Simulation summary

When a (0 1 0) slab of ScPdP (Pnma) (7.6 Å thick film) is calculated with BLYP (remark: doubtful: it includes the strain energy of another functional's geometry), the surface energy per unit area is 1.2 J m⁻².
We ran DFT-PBEsol on chalcopyrite MgSnSb2 and found that its heat of formation is -0.1 eV atom⁻¹.
When neutral Ca on the La site in CaLa2Cu2Al7 (C2/m) (calculated in a cell of 36 atoms) is calculated with HISS, the D(E) averaged from about 0.4 eV below to about 0.4 eV above EF is 0.326 states/eV per atom.
When LaIrRhAs2 (P4/nmm) is calculated with rev-vdW-DF2, the D(E) averaged from about 0.2 eV below to about 0.2 eV above EF is 0.674 states/eV per atom.
When NbGa5Se9 (P1) (middle pair) is calculated with WC (remark: doubtful), the computed largest Eg near the Fermi energy is 0.624 eV.
We ran DFT-HSE06 on a (10-10) slab of Sc4AgZn2Al (R-3m) (4.1 Å thick film) (remark: doubtful: it includes the strain energy of another functional's geometry) and found that its surface energy per unit area is 1.5 J m⁻².
When the (100) surface of YMn2Ge2 (I4/mmm) (7.8 Å film) is calculated with DFT-PBEsol, the average distance from each atom to its closest neighbor is 2.489 Å, the geometric slab thickness excluding atomic radii is 6.121 Å and the shortest interatomic contact is 2.345 Å.
We ran DFT-r2SCAN on a (11-20) slab of Pb3Sn2S2Se3 (R3m) (8.4 Å thick film) (remark: doubtful: the cells may differ in a second way, such as a distortion that only some of them made, so their differences needn't come from the stated change) and found that its conduction band minimum below the vacuum level is 3.3 eV.
We ran DFT-r2SCAN on a (0 1 0) slab of AgCu5 (Amm2) (7.9 Å thick film) and found that its WF is 4.4 eV.
We ran DFT-r2SCAN on La2Mn2O3Se2 (I4/mmm) (remark: not the ground state) and found that its atomic volume is 18 Å3/atom.
We ran DFT-PBEsol on Cu2HfSe3 (C2/m) and found that its atomic volume is 20 Å3/atom.
When substitutional Co on the Ti site in antiferrodistortive SrTiO3 (1/8 substitution) is calculated with LDA+U (remark: doubtful: the moment doesn't fit the electron count, so bands are partly filled on this k-mesh), the total spin magnetic moment of the cell is 4.892 Bohr magnetons and the largest local spin magnetic moment μ_spin is 3.117 Bohr magnetons.
When a (11-20) slab of RhPd (P3m1) (8.1 Å thick film) is calculated with DFT-HSE06 (remark: doubtful: it includes the strain energy of another functional's geometry), the surface energy per unit area is 1.9 J m⁻².
When a 2D sheet of HgPH3 (P2_1/m) (number of layers: 1) is calculated with HISS+SOC, the freestanding-film absorptance A(589 nm) is 0.000 % and the freestanding-film absorptance A(193 nm) is 5.971 %.
We ran DFT-r2SCAN on Ir2Ni5Pt7Ag2 (I-42m) (remark: doubtful) and found that its net spin moment is 0.5 μ_B/atom.
We ran DFT-HSE06 on Hf2MnB2 (P4/mbm) and found that its D(E) averaged from about 0.4 eV below to about 0.4 eV above EF is 0.259 states/eV per atom.
When a neutral O vacancy (site 7 of 8) in Al2TaNbO8 (Cm) (calculated in a cell of 36 atoms) is calculated with r²SCAN+rVV10, the computed largest Eg near the Fermi energy is 2.912 eV and the computed energy gap between occupied and unoccupied states is 1.200 eV.
We ran PBEsol+DMFT on MnCo2Ni5 (Fmm2) and found that its max. long-lived d moment (PM state) is 3.535 Bohr magnetons and its max. instantaneous d moment is 3.694 Bohr magnetons.
We ran DFT (LDA) on a (10-10) slab of KCrS2 (P-3m1) (12.4 Å thick film) and found that its computed electronic band gap is 0.4 eV.
We ran DFT-PBEsol on Cs6BiSbTe6 (R3m) and found that its atomic volume is 46 Å3/atom.
When MgCdCu3Ga (P6_3mc) is calculated with mBEEF (remark: doubtful: it includes the strain energy of another functional's geometry), the heat of formation is -0.2 eV atom⁻¹.
When substitutional Zr on the Al site in β-CoAl (1/16 substitution) is calculated with SOGGA11, the D(E) averaged from about 0.4 eV below to about 0.4 eV above EF is 0.606 states/eV per atom.
We ran DFT-HSE06 on substitutional Se on the S site (4-fold site) in Rh3S8 (R-3) (1/24 substitution) and found that its D(E) averaged from about 0.4 eV below to about 0.4 eV above EF is 0.254 states/eV per atom.
We ran DFT-PBEsol on substitutional P on the Sb site in Ga5AlAs5Sb (Cm) (1/4 substitution) and found that its substitutional energy is -0.7 eV.
We ran DFT-PBEsol on substitutional Cd on the Ge site in Ge2N2O (Cm) (1/12 substitution) and found that its substitutional energy is 5.6 eV.
When a neutral Pt vacancy in Ti6PtSn (Pm-3) (calculated in a cell of 32 atoms) is calculated with EV93, the D(E) averaged from about 0.4 eV below to about 0.4 eV above EF is 1.252 states/eV per atom.
When the (110) surface of Ge3C2 (Imm2) (11.4 Å film) is calculated with DFT-PBEsol, the ionisation energy is 4.6 eV.
When a (1 0 0) slab of Ti2ZnSn (I4/mmm) (6.0 Å thick film) is calculated with DFT-HSE06, the D(E) averaged from about 0.2 eV below to about 0.2 eV above EF is 0.636 states/eV per atom.
We ran TM on a (1 0 0) slab of Zr3Ta2C5 (C2/m) (4.7 Å thick film) and found that its computed electronic band gap is 0.0 eV.
We ran GW (G₀W₀@r²SCAN) on Pb3Ti2SnO9 (Pmm2) and found that its computed largest Eg near the Fermi energy is 3.910 eV and its computed energy gap between occupied and unoccupied states is 3.910 eV.
We ran r²SCAN+SOC on a (1 0 0) slab of LaAu2ZnAl (I-4m2) (8.4 Å thick film) and found that its WF is 3.7 eV.
When a (001) slab of DyTiGe (ca. 8 Å thick) is calculated with DFT-PBEsol, the net spin moment is 1.7 μ_B/atom.